Computed values

We ran r2SCAN+rVV10 on the reaction O-H* + Ru(cymene)(chd) → O-Ru(chd)(cymene·H)* (Ru(cymene)(chd) = (1,3-cyclohexadiene)(p-cymene)ruthenium) on methyl-terminated amorphous SiO2 with residual OH (2.8 Si-CH3 and 1.4 OH per nm²), a model of SiOCH (surface cell area 1.45 nm²) (remark: one patch of a glass that a learned potential made; the slab may have a lower form) and found that its d_TS(H–C) of the bond formed in the reaction is 1.38 Å, its d_TS(Ru–O) of the bond formed in the reaction is 2.23 Å, its O–H separation at the saddle point for the bond that breaks is 1.25 Å and its lower limit on the imaginary-mode wavenumber at the TS is 1194 1/cm. We ran ωB97M-V//ωB97X-D3(BJ) on the Fe(CO)⁺ + NO⁻ channel in the electron-impact ion-pair dissociation of gas-phase Fe(CO)(NO) (remark: not checked against measurements; unsure, as CCSD(T) disagrees; spin-contaminated) and found that its E_th (thermochemical, 0 K) is 8.48 eV.